DFT results

compound  symmetry  case  functional  remark  result
Ba2AgCu  #2  neutral interstitial C atom, 32-atom cell  WC  -  near-Fermi-level density of states (DOS, window half-width ≈ 0.4 eV) 0.654 states/eV per atom
Zr3Zn3N  #227  vanadium at the Zr position, 1 in 12  r2SCAN+SOC  -  near-Fermi-level density of states (DOS, window half-width ≈ 0.4 eV) 0.600 states/eV per atom
SrPtCu4  #187  -  GGA-PBEsol  -  near-Fermi-level density of states (DOS, window half-width ≈ 0.4 eV) 0.294 states/eV per atom
HfMn8Al3  #156  neutral Al monovacancy (next to 4 Al and 12 Mn), 36-atom cell  mBEEF  -  near-Fermi-level density of states (DOS, window half-width ≈ 0.4 eV) 1.133 states/eV per atom; spin polarization near the Fermi level -28.13 %; net spin magnetisation per cell 71.15 μB; largest atomic spin magnetic moment 3.383 μB
Sr2PdCu3Sn4  #21  La at the Sr position, 1 in 6  EV93  -  near-Fermi-level density of states (DOS, window half-width ≈ 0.4 eV) 0.452 states/eV per atom
WTiMo2Te8  P1  neutral Ti-on-Mo antisite (site 1 of 2), 24-atom cell  rVV10  doubtful: it relaxed to a cell whose proportions differ from the given one's by over 8%  near-Fermi-level density of states (DOS, window half-width ≈ 0.4 eV) 0.689 states/eV per atom
WC-type RuB  -  Ag at the Ru position, 1 in 18  HSE  -  near-Fermi-level density of states (DOS, window half-width ≈ 0.4 eV) 0.247 states/eV per atom
Ca2Cu3InGa4  P-4m2  neutral Ga-on-Ca antisite, 30-atom cell  HSE  -  near-Fermi-level density of states (DOS, window half-width ≈ 0.4 eV) 0.348 states/eV per atom
Ba5La3S8  #166  Br at the S position (next to 4 Ba and 2 La), 1 in 16  r2SCAN+D3(BJ)-ATM  -  near-Fermi-level density of states (DOS, window half-width ≈ 0.4 eV) 0.390 states/eV per atom
Rh3Pb  #69  -  MS2  -  near-Fermi-level density of states (DOS, window half-width ≈ 0.4 eV) 1.040 states/eV per atom
Sc4SeS2  #166  neutral S monovacancy, 28-atom cell  HSE  -  near-Fermi-level density of states (DOS, window half-width ≈ 0.4 eV) 0.484 states/eV per atom
Ta6AlGe  #200  -  HSE  -  near-Fermi-level density of states (DOS, window half-width ≈ 0.4 eV) 0.882 states/eV per atom
RhAu2Zn3  #123  -  GGA-PBEsol  -  near-Fermi-level density of states (DOS, window half-width ≈ 0.4 eV) 0.272 states/eV per atom
Lu8C3N  #166  -  HSE12s  -  near-Fermi-level density of states (DOS, window half-width ≈ 0.4 eV) 0.362 states/eV per atom
Zr3Co2Zn  P4/mmm  neutral Co-on-Zr antisite (next to 8 Co and 6 Zr), 24-atom cell  r²SCAN  doubtful: the cells may be in different spin or electronic states, so their differences needn't come from the stated change  near-Fermi-level density of states (DOS, window half-width ≈ 0.4 eV) 0.620 states/eV per atom; net spin magnetisation per cell 10.44 μB
YNi3Zn2  #65  Hf at the Y position, 1 in 6  GGA-PBEsol  -  near-Fermi-level density of states (DOS, window half-width ≈ 0.4 eV) 0.633 states/eV per atom
VSiGe  P3212  -  SCAN  -  near-Fermi-level density of states (DOS, window half-width ≈ 0.4 eV) 0.471 states/eV per atom
ZrNb5N6  #155  neutral N monovacancy, 48-atom cell  r2SCAN+D3(BJ)-ATM+SOC  -  near-Fermi-level density of states (DOS, window half-width ≈ 0.4 eV) 0.301 states/eV per atom
La6RhTe2  #189  Br at the Te position, 16.7% Br  GGA-PBEsol  -  near-Fermi-level density of states (DOS, window half-width ≈ 0.4 eV) 0.968 states/eV per atom
UNi2Si2  #69  Ga at the Si position, 1 in 12  GGA-PBEsol  -  near-Fermi-level density of states (DOS, window half-width ≈ 0.4 eV) 1.568 states/eV per atom; spin polarization near the Fermi level 0.62 %; net spin magnetisation per cell 0.286 μB; largest atomic spin magnetic moment 1.585 μB
TiNiCo2Al10  #139  -  DFT-LDA  -  near-Fermi-level density of states (DOS, window half-width ≈ 0.4 eV) 0.424 states/eV per atom
Sc3Ni7P4  #12  neutral Ni monovacancy (site 4 of 4), 28-atom cell  HSEsol  -  near-Fermi-level density of states (DOS, window half-width ≈ 0.4 eV) 0.398 states/eV per atom
Ta2CS2  -  Nb substituting for Ta in a sheet, 1 in 14  DFT-LDA  -  near-Fermi-level density of states (DOS, window half-width ≈ 0.4 eV) 0.277 states/eV per atom
Ga3BiSb2Se6Te3  #157  -  r2SCAN+D3(BJ)  -  near-Fermi-level density of states (DOS, window half-width ≈ 0.4 eV) 0.117 states/eV per atom; mixing enthalpy with respect to P3m1 GaSbSe2Te and P3m1 GaBiSe2Te -0.332 meV/atom
MnFe3Co  #107  neutral Fe monovacancy (next to 4 Co and 4 Fe), 25-atom cell  r²SCAN  doubtful: the cells may be in different spin or electronic states, so their differences needn't come from the stated change  near-Fermi-level density of states (DOS, window half-width ≈ 0.4 eV) 0.793 states/eV per atom; spin polarization near the Fermi level -0.39 %; net spin magnetisation per cell 53.91 μB; largest atomic spin magnetic moment 2.742 μB
ScZr2Al  #123  Hf at the Zr position, 12.5% Hf  r2SCAN+SOC  -  near-Fermi-level density of states (DOS, window half-width ≈ 0.4 eV) 0.951 states/eV per atom
Ni5GeAs  P4/mmm  neutral Ge vacancy, 28-atom cell  GGA-PBEsol  doubtful: the average over energy may be far from the value at the Fermi level itself, and can even change the other way  near-Fermi-level density of states (DOS, window half-width ≈ 0.4 eV) 0.571 states/eV per atom
UReB3  #194  Zr at the U position, 1 in 12  r2SCAN+D3(BJ)+SOC  -  near-Fermi-level density of states (DOS, window half-width ≈ 0.4 eV) 0.595 states/eV per atom
SrPd4Al8  #12  -  HSE  -  near-Fermi-level density of states (DOS, window half-width ≈ 0.4 eV) 0.236 states/eV per atom
A15 V3Au  #223  Cd at the vanadium position, 1 in 24  HSE  -  near-Fermi-level density of states (DOS, window half-width ≈ 0.4 eV) 0.771 states/eV per atom
CaMg3Zn8  #8  Cd at the Mg position (next to 3 Ca, 1 Mg and 12 Zn), 1 in 9  DFT-LDA  -  near-Fermi-level density of states (DOS, window half-width ≈ 0.4 eV) 0.305 states/eV per atom
La5YAs6  #12  -  MS1  -  near-Fermi-level density of states (DOS, window half-width ≈ 0.4 eV) 0.104 states/eV per atom